First-principles data

Compound; Method; Remark; Result
a-Si₀.₃₅Y₀.₃₄Al₀.₃₁O₀.₆₇N₀.₆₇; r²SCAN+rVV10; a learned potential made the glass; "mass per unit volume 3.893 g/cm³; modulus of elasticity 142 GPa; average cation coordination number 4.81; average distance between bonded atoms 2.025 angstrom; formation energy per atom (E_form) -2.37 eV/atom"
amorphous Ta45Si40Y15 oxynitride with 40% N; a learned potential; -; "density (d) 5.771 g/cm³; atomic number density 72.82 atoms/nm³; average cation coordination number 4.977"